Simulation summary

monoclinic Ga2 Se1 Te2 (Cc), at 300 kelvin; r²SCAN+rVV10; intragrain lattice thermal conductivity along a for a grain size of 100 nm 1.3 W/(m K); lattice thermal conductivity κL of an individual 100 nm crystallite along the b axis 1.1 W/(m K); lattice contribution to the thermal conductivity along c within one grain of size 100 nm 1.9 W/(m K)
zinc silicate phase IV; r²SCAN; average Zn vibrational frequency ωav 186 cm^-1; average Si vibrational frequency ωav 581 cm^-1; average O vibrational frequency ωav 501 cm^-1
orthorhombic As1 Ge1 Se1 (Pnna), p-type carriers; r²SCAN+SOC; maximum S²σ/τ at 300 K 17 ×10¹⁰ W/(m K² s); maximum S²σ/τ at 600 K 22 ×10¹⁰ W/(m K² s); maximum S²σ/τ at 900 K 24 ×10¹⁰ W/(m K² s)
monoclinic Ba1 N1 (C2/m); r²SCAN+rVV10 (remark: may be too low, without LO-TO splitting); maximum phonon frequency 1494 cm^-1
Zn5TeSe4 (R3m); r²SCAN; most intense Raman peak 239 cm^-1; integrated intensity of the strongest Raman line as a percentage of the total 36; differential Raman cross section per unit volume of the strongest line 75 ×10⁻⁹ per cm per sr; sum of the scattering efficiencies of all Raman lines 210 ×10⁻⁹ per cm per sr; isotropic average of the electronic dielectric tensor 6.77
monoclinic Cd2 Hg1 Te3 (Cc), electrons as charge carriers; r²SCAN+SOC (remark: The undoped crystal's own electrons and holes change the coefficient by 10 μV/K or more up to 10¹⁸ per cm³ at 900 K, and the second set's often at heavier doping and lower temperature too. Those values hang on the gap, and on giving electrons and holes the same relaxation time. r2SCAN usually makes a gap too narrow. HSE06 gives these bands a gap of 0.72 eV); maximum S²σ/τ at 300 K 0.78 ×10¹⁰ W/(m K² s); maximum S²σ/τ at 600 K 2.2 ×10¹⁰ W/(m K² s); maximum S²σ/τ at 900 K 4.2 ×10¹⁰ W/(m K² s)
tetragonal Ag1 Cu1 In2 S4 (I4̄2m), electrons as charge carriers; HSE06+SOC; Seebeck coefficient at 300 K and a carrier concentration of 1e+18 cm⁻³ -253 μV/K; Seebeck coefficient at 300 K and a carrier concentration of 1e+19 cm⁻³ -94 μV/K; Seebeck coefficient at 300 K and a carrier concentration of 1e+20 cm⁻³ -27 μV/K
cubic Ag3 Nb1 Te4 (P4̄3m); r²SCAN and r²SCAN+rVV10; largest electro-optic tensor element rij 0.50 pm/V; maximum electro-optic figure of merit n³r 9.62 pm/V; maximum electro-optic figure of merit n³r/ε (ε along the field) 1.24 pm/V; refractive index 2.686